| formula | space group | theory | ⟨V<sub>Bader</sub>⟩(Ca) [Å³] | ⟨V<sub>Bader</sub>⟩(Au) [Å³] |
|---|---|---|---|---|
| Ca<sub>3</sub>Au<sub>4</sub> | R-3 | r²SCAN | 13.6 | 30.4 |